Calculated properties

Task: estimate the HSE06 ΔSCF on r2SCAN geometries result for a Zn atom (with a share of the trapped electrons; neighbours O at 2.01, 2.01 and 2.22 Å; nearest metal Ga at 2.48 Å; 3.75 Å from the defect) at interstitial H (charge -1; as a hydroxyl; nearest metals Ga at 2.4 Å, Ga at 2.5 Å, Zn at 2.8 Å, Ga at 2.9 Å and Ga at 3.1 Å) in InGaZnO4 in the amorphous state (remark: not checked against measurements; a learned potential made the glass; metals trap two of the electrons, and in HSE06 such forms are almost never as stable as charge +1; without the cell's charged background, about 0.2 eV higher per unit of positive charge).
Answer: ΔBE(Zn 2p) relative to the Zn mean in the defect-free film 0.02 eV